{"compound": "an adlayer of CH2CHCHCH2 on Ru(10-15)", "system": "1.35 nm² cell", "method": "RPBE//rev-vdW-DF2", "remark": "at best metastable in rev-vdW-DF2; a forced packing, past saturation", "average adsorption energy per adsorbate at a coverage of 5.2 nm⁻² (negative if bound) [eV]": 0.26}
{"compound": "adsorbed NH3 on the (321) surface of molybdenum", "system": "1.11 nm² cell", "method": "rev-vdW-DF2", "remark": "at best metastable in rev-vdW-DF2", "average adsorption energy per adsorbate at a coverage of 9.0 nm⁻² (negative if bound) [eV]": -0.65}
{"compound": "adsorbed CH3 on the (111) surface of rhodium", "system": "1.01 nm² cell", "method": "rev-vdW-DF2", "average adsorption energy per adsorbate at a coverage of 9.9 nm⁻² (negative if bound) [eV]": -1.80}